First-principles data

Task: estimate the r²SCAN with semicore states result for an In atom (bonded to 5 O at 2.05 to 2.29 Å) in amorphous InGaZnO4 of low density (4.75 g/cm³) (defect-free, quenched sample 4) (remark: such values missed their lab check, which had only other elements; a learned potential made the glass).
Answer: nuclear quadrupole interaction constant C_Q(¹¹⁵In) 384 MHz